Simulation summary

When Ta2NbWMo2 (space group Cmm2) (biaxially strained by +1% in the (100) plane) is calculated with r²SCAN, the longest center-to-vertex distance in the Nb coordination polyhedron is 2.828 angstrom and the out-of-plane strain normal to (100) is -0.842 %.
We ran r²SCAN on HfTaNb4N6 (space group Pm) (-3.6% uniaxial strain along [010]) and found that its longest center-to-vertex distance in the Nb coordination polyhedron is 2.266 angstrom and its mean lateral strain ε_lat is 0.900 %.
We ran GGA-PBEsol on orthorhombic perovskite potassium niobium oxide (biaxially strained by -1% in the (100) plane) and found that its longest center-to-vertex distance in the Nb coordination polyhedron is 2.091 angstrom and its out-of-plane strain normal to (100) is 0.481 %.
When AlNbO4 (aluminium niobate) (space group Pbcn) (biaxially strained by -2.4% in the (001) plane) is calculated with r²SCAN, the longest center-to-vertex distance in the Nb coordination polyhedron is 2.062 angstrom and the out-of-plane strain normal to (001) is 2.094 %.
We ran GGA-PBE on TaNbP4 (space group Cm) (-0.75% uniaxial strain along [100]) and found that its longest center-to-vertex distance in the Nb coordination polyhedron is 2.634 angstrom and its mean lateral strain ε_lat is 0.172 %.
We ran GGA-PBEsol on VNbO4 (space group Cmmm) (biaxially strained by -1.6% in the (001) plane) and found that its longest center-to-vertex distance in the Nb coordination polyhedron is 2.001 angstrom and its out-of-plane strain normal to (001) is 1.674 %.
We ran GGA-PBEsol on SbNbO4 (space group Cmmm) (at 12 GPa) and found that its longest center-to-vertex distance in the Nb coordination polyhedron is 2.024 angstrom and its relative change in volume ΔV/V_0 is -6.813 %.
We ran GGA-PBE on Ta2NbWO8 (space group C2/m) (-1.2% biaxial strain in the (001) plane) and found that its longest center-to-vertex distance in the Nb coordination polyhedron is 2.098 angstrom and its out-of-plane strain normal to (001) is 1.419 %.
When Ti2NbVN4 (space group C2/m) (biaxially strained by -0.8% in the (100) plane) is calculated with r²SCAN, the longest center-to-vertex distance in the Nb coordination polyhedron is 2.164 angstrom and the out-of-plane strain normal to (100) is 0.673 %.
We ran GGA-PBE on NbTi3O8 (space group C2/m) (biaxially strained by +1.5% in the (001) plane) and found that its longest center-to-vertex distance in the Nb coordination polyhedron is 2.024 angstrom and its out-of-plane strain normal to (001) is -1.813 %.
When K3TaNb2O9 (space group Cmmm) (uniaxial strain ε = -0.5% along [010]) is calculated with GGA-PBEsol, the longest center-to-vertex distance in the Nb coordination polyhedron is 1.995 angstrom and the mean lateral strain ε_lat is 0.136 %.
We ran GGA-PBE on Zr2NbN3 (space group Immm) (biaxially strained by +1.2% in the (001) plane) and found that its longest center-to-vertex distance in the Nb coordination polyhedron is 2.292 angstrom and its out-of-plane strain normal to (001) is -0.957 %.
When Ti2NbCo4Al5 (space group Pm) (biaxially strained by -1.5% in the (100) plane) is calculated with GGA-PBEsol, the longest center-to-vertex distance in the Nb coordination polyhedron is 2.735 angstrom and the out-of-plane strain normal to (100) is 1.425 %.
We ran GGA-PBEsol on ordered Ta0.125Nb0.875N (space group Fmm2) (uniaxial strain ε = -3% along [001]) and found that its longest center-to-vertex distance in the Nb coordination polyhedron is 2.219 angstrom and its mean lateral strain ε_lat is 0.717 %.
We ran GGA-PBE on Nb5VN3 (space group Cm) (biaxially strained by +0.75% in the (001) plane) and found that its longest center-to-vertex distance in the Nb coordination polyhedron is 2.215 angstrom and its out-of-plane strain normal to (001) is -0.625 %.
When TaNbP2 (space group Cm) (at 12 GPa) is calculated with GGA-PBE, the longest center-to-vertex distance in the Nb coordination polyhedron is 2.500 angstrom and the relative change in volume ΔV/V_0 is -5.330 %.
When ordered Ta0.5Nb0.5N (space group Pmm2) is calculated with GGA-PBE, the longest center-to-vertex distance in the Nb coordination polyhedron is 2.254 angstrom.
We ran r²SCAN on HfTi2NbSi4 (space group Pmmm) and found that its longest center-to-vertex distance in the Nb coordination polyhedron is 2.921 angstrom.
When Ti2NbVO8 (space group Pmmm) is calculated with GGA-PBE, the longest center-to-vertex distance in the Nb coordination polyhedron is 2.011 angstrom.
When VNbS4 (space group Cmmm) (pressurized to 2 GPa) is calculated with GGA-PBEsol, the longest center-to-vertex distance in the Nb coordination polyhedron is 2.460 angstrom and the relative change in volume ΔV/V_0 is -1.695 %.
We ran GGA-PBE on Nb4CN3 (space group Pmm2) (at 3 GPa) and found that its longest center-to-vertex distance in the Nb coordination polyhedron is 2.255 angstrom and its relative change in volume ΔV/V_0 is -0.979 %.
We ran r²SCAN on NbSiC2 (space group Pm) (biaxially strained by +1.2% in the (001) plane) and found that its longest center-to-vertex distance in the Nb coordination polyhedron is 2.436 angstrom and its out-of-plane strain normal to (001) is -0.914 %.
When NbPtS4 (space group P2/m) (pressurized to 0.5 GPa) is calculated with PBE+D3(BJ), the longest center-to-vertex distance in the Nb coordination polyhedron is 2.484 angstrom and the relative change in volume ΔV/V_0 is -1.243 %.
We ran GGA-PBEsol on YNbO4 (yttrium niobate) (space group P2_1) (biaxially strained by -0.8% in the (100) plane) and found that its longest center-to-vertex distance in the Nb coordination polyhedron is 2.160 angstrom and its out-of-plane strain normal to (100) is 0.616 %.